First-principles data

CaCl2F8 (P4/mcc, no. 124); r2SCAN; calculated energy gap 3.80 eV
TiB12 (titanium boride) (Fm-3m, no. 225); r2SCAN; calculated energy gap 0.00 eV
Tl2TeCl6 (Fm-3m, no. 225); HSE06; calculated energy gap 3.19 eV
AgCu2NbSe4 (silver copper niobium selenide) (P-42m, no. 111); HSE06; calculated energy gap 2.06 eV
Ga2IBr (P-1); G0W0 with spin-orbit coupling; calculated energy gap 1.59 eV
YTiNbO6 (yttrium titanium niobium oxide) (P21/m, no. 11); HSE06; calculated energy gap 4.47 eV
K2(ClF4)(HF2) (P4/mbm, no. 127); HSE06; calculated energy gap 5.97 eV
LuInGa2O6 (P31m); DD-r2SCANH with spin-orbit coupling; calculated energy gap 4.93 eV